{"formula": "C₁₈H₃₀F₂O₂P₂", "sg": "No. 2", "xc": "r²SCAN+rVV10 shifted to the HSE06 gap", "refractive index at long wavelengths": 1.72, "electronic permittivity": 2.97, "refractive index at 589 nm": 1.76, "birefringence at long wavelengths": 0.157, "birefringence at 589 nm": 0.188, "Abbe number": 24}
{"formula": "Zr₅AgPb₃", "sg": "No. 193", "xc": "r2SCAN", "colour CIELAB (L*)": 75, "colour CIELAB (a*)": 0.00, "colour CIELAB (b*)": 5, "colour CIELAB (C*)": 5}
{"formula": "Sr₂FeInO₅", "sg": "No. 36", "xc": "r²SCAN+U", "mean Bader charge (Sr) [e]": 1.59, "mean Bader charge (Fe) [e]": 1.76, "mean Bader charge (In) [e]": 1.87, "mean Bader charge (O) [e]": -1.36}
{"formula": "CaPuV2O8", "sg": "I-4m2", "xc": "r²SCAN+U", "field gradient Vzz (Ca) [×10²¹ V/m²]": 1.84, "field gradient's asymmetry (Ca)": 0.16, "quadrupole coupling size (Ca) [MHz]": 1.81, "highest NQR line (Ca) [MHz]": 0.388}
{"formula": "Y₂CoSn₆", "sg": "No. 65", "xc": "r2SCAN", "resistivity times mean free path along worst axis [×10⁻¹⁶ Ω m²]": 40.6}
{"formula": "RbLi₂BiI₆", "sg": "No. 148", "xc": "r²SCAN shifted to the HSE06 gap + spin-orbit coupling", "refractive index at 589 nm (across c)": 2.47, "refractive index at 589 nm (along c)": 2.30}
{"formula": "RbMnVI₆", "sg": "No. 5", "xc": "r²SCAN+U+rVV10", "electron mass (at 2° from the normal to the bc plane) [m_e]": 3.3, "electron mass (along b) [m_e]": 6.3, "electron mass (at 2° from c) [m_e]": 41}
{"formula": "CsKTe₅", "sg": "No. 8", "xc": "r²SCAN+rVV10", "shear modulus [GPa]": 8.6, "Young's modulus [GPa]": 22.1, "Poisson ratio": 0.29, "density [g/cm³]": 4.87, "hydrostatic bulk modulus [GPa]": 17.1, "universal anisotropy index": 1.9}
{"formula": "FeNi₆As", "sg": "No. 123", "xc": "r2SCAN", "permittivity at 633 nm (ε1)": -13, "permittivity at 633 nm (ε2)": 30}
{"formula": "MgHg4S5", "sg": "I-4m2", "xc": "r²SCAN+rVV10", "gap slope with pressure [meV/GPa]": 25.3, "calculated gap slope with log volume [eV]": -1.56, "calculated least direct gap slope with log volume [eV]": -1.56, "hydrostatic bulk modulus [GPa]": 61.6}
{"formula": "NbAu2", "sg": "P6/mmm", "xc": "r2SCAN", "mean Bader basin volume (Nb) [Å³]": 14.3, "mean Bader basin volume (Au) [Å³]": 18.7}
{"formula": "TlEuMo₂O₈", "sg": "No. 126", "xc": "HSE06", "calculated band gap [eV]": 2.8}